## Li4CuNCl2 [Immm], (100) surface, 9.0 Å film
r2SCAN+D3(BJ) results
surface energy: 1.13 J/m2

## HfZr2Ga2 [P4/mbm], (100) surface, 10.8 Å film
v2-sregTM results
density of states within about 0.2 eV of the Fermi level: 1.252 states/eV per atom

## Sc3Rh2 [P-3m1]
r2SCAN results
volume: 19.6 Å³/atom

## BaSe3 [P21212], Br substituting for Se (site 2 of 3), 1 in 24
r2SCAN+D4 results
calculated gap between filled and empty levels: 0.000 eV

## BaZn2 [Imma], Ca substituting for Ba, 1 in 8
HSE06 results
density of states within about 0.4 eV of the Fermi level: 0.575 states/eV per atom

## Ti4Nb2CN5 [C2/m], (100) surface, 4.5 Å film
r2SCAN results
surface energy: 2.80 J/m2

## B2 CuPd, Pt incorporated on the Cu sublattice (Pt_Cu), 6.25% Pt
r2SCAN results
lattice constant a: 2.991 Å
mean distance from the doped site to its 8 nearest neighbours: 2.650 Å
change in volume per atom: 1.166 %

## La-Rh-Ga compound La3Rh4Ga2 [C2/m, monoclinic], (010) surface, 6.3 Å film
r2SCAN results
surface energy: 1.18 J/m2

## (11-20)-oriented lutetium scandate surface [P6_3/mmc, hexagonal], 5.3 Å film
r2SCAN results
ionization potential: 4.71 eV

## Zr2PbC [P63/mmc], (11-20) surface, 8.4 Å film
r2SCAN+SOC results
remark: doubtful: it includes the strain energy of another functional's geometry
surface energy: 1.82 J/m2

## Ti3VN4 [Cmmm], neutral V vacancy, 32-atom cell, from the pure elements
LDA results
remark: doubtful: it includes the strain energy of another functional's geometry
formation energy: 2.59 eV

## bismuth orthosilicate [I-43d, cubic], Cd incorporated on the Si sublattice (Cd_Si), 1 in 6
MACE-MPA-0 (machine-learned potential) results
substitution energy: 8.75 eV

## ZnSr2AsSb [Cmc2_1, orthorhombic]
WC results
electron effective mass: 0.52 m_e

## NaCaClBr2 [Cmcm], neutral Br vacancy, 30-atom cell
r2SCAN results
net spin moment of the cell: 1 μB
largest spin moment on one atom: 0.084 μB

## Mn-Pt-Zn compound Mn2Pt5Zn [Pbam, orthorhombic], (100) surface, 8.1 Å film
r2SCAN results
work function: 4.61 eV

## V-Al compound VAl5 [P6_322, hexagonal], (10-10) surface, 4.2 Å film
PBEsol results
work function: 4.20 eV

## Fe-Co-Ni compound Fe4CoNi11 [C2/m, monoclinic], neutral Ni monovacancy (V_Ni) (site 2 of 5), 48-atom cell, from the pure elements
GAM results
remark: doubtful: it includes the strain energy of another functional's geometry
formation energy: 2.29 eV

## zinc-blende BeSe [F-43m]
PET-OMat-S (machine-learned potential) results
volume: 17.4 Å³/atom

## Zr5TiN6 [P-3m1], Sn substituting for Ti, 1 in 4
PET-OMAD-S (machine-learned potential) results
substitution energy: 5.98 eV

## Ba2SiSe4 [P21/m]
LDA results
remark: doubtful: it includes the strain energy of another functional's geometry
formation energy: -1.45 eV/atom

## Au-Cu-In compound Au6Cu5In, (001) thin film, about 13 Å thick ({110} on the underlying cubic axes), with Ag for the outermost Au
PBEsol results
density of states within about 0.2 eV of the Fermi level: 0.288 states/eV per atom

## Y6SbTe3S2 [C2/m, monoclinic], neutral Te monovacancy (V_Te) (site 1 of 2), 36-atom cell, from the pure elements
r2SCAN results
formation energy: 3.89 eV

## cinnabar-type mercury telluride
r2SCAN results
lattice constant a: 4.675 Å
lattice constant c: 10.39 Å

## (110)-oriented TaSi2C3 surface [Cmc2_1, orthorhombic], 14.8 Å film
TASK results
calculated band gap: 0.00 eV